compound; space group; functional; result
ScMgAu2; P4/mmm; r2SCAN meta-GGA; "minimum scandium–gold bond distance d_min 2.88 Å; minimum magnesium–gold bond distance d_min 2.89 Å"
KMgH2F; P4/mmm; r2SCAN meta-GGA; "minimum magnesium–hydrogen bond distance d_min 1.98 Å; minimum magnesium–fluorine bond distance d_min 2.02 Å; minimum potassium–fluorine bond distance d_min 2.80 Å"
La2NiRhSn4; Amm2; r2SCAN meta-GGA; "minimum nickel–tin bond distance d_min 2.47 Å; minimum rhodium–tin bond distance d_min 2.56 Å; minimum lanthanum–tin bond distance d_min 3.38 Å"
Na2LiCuBr5; Cmc2_1; r²SCAN+U+rVV10; "minimum copper–bromine bond distance d_min 2.44 Å; minimum lithium–bromine bond distance d_min 2.46 Å; minimum sodium–bromine bond distance d_min 2.92 Å"
potassium hexachlorotungstate(IV) (K2WCl6); C2/m; r²SCAN+U+rVV10; "minimum tungsten–chlorine bond distance d_min 2.38 Å; minimum potassium–chlorine bond distance d_min 3.18 Å"
Fr2PbS2; P21/c; r²SCAN+rVV10; "minimum lead–sulfur bond distance d_min 2.63 Å; minimum francium–sulfur bond distance d_min 3.51 Å"
Sn3S2Cl2; C2/m; r²SCAN+rVV10; "minimum tin–sulfur bond distance d_min 2.65 Å; minimum tin–chlorine bond distance d_min 2.83 Å"
In6GeBr8; R-3; r²SCAN+rVV10; "minimum germanium–bromine bond distance d_min 2.79 Å; minimum indium–bromine bond distance d_min 3.02 Å"
CaSc4Al5; P4/mmm; r2SCAN meta-GGA; "minimum scandium–aluminum bond distance d_min 2.91 Å; minimum calcium–aluminum bond distance d_min 3.19 Å"
Ca2ScInO5; Cmc21; r2SCAN meta-GGA; "minimum scandium–oxygen bond distance d_min 1.99 Å; minimum indium–oxygen bond distance d_min 2.08 Å; minimum calcium–oxygen bond distance d_min 2.33 Å"
V3Ni2Ir3; Immm; r2SCAN meta-GGA; "minimum vanadium–nickel bond distance d_min 2.51 Å; minimum nickel–iridium bond distance d_min 2.59 Å; minimum vanadium–iridium bond distance d_min 2.60 Å"
Y3Ag4Zn2; C2/m; r2SCAN meta-GGA; "minimum silver–zinc bond distance d_min 2.61 Å; minimum yttrium–silver bond distance d_min 3.09 Å"
Ca4Au5Ga3; Cm; r2SCAN meta-GGA; "minimum gold–gallium bond distance d_min 2.57 Å; minimum calcium–gold bond distance d_min 3.05 Å; minimum calcium–gallium bond distance d_min 3.12 Å"
Ba3AuGa; C2/m; r2SCAN meta-GGA; "dNN(Ga–Ga) 2.54 Å; minimum barium–gold bond distance d_min 3.32 Å; minimum barium–gallium bond distance d_min 3.37 Å"
YTaON2; Pnma; r2SCAN meta-GGA; "minimum tantalum–nitrogen bond distance d_min 2.05 Å; minimum tantalum–oxygen bond distance d_min 2.06 Å; minimum yttrium–oxygen bond distance d_min 2.31 Å"
ErAuPb; F-43m; r2SCAN meta-GGA; "minimum gold–lead bond distance d_min 2.92 Å; minimum erbium–gold bond distance d_min 2.92 Å"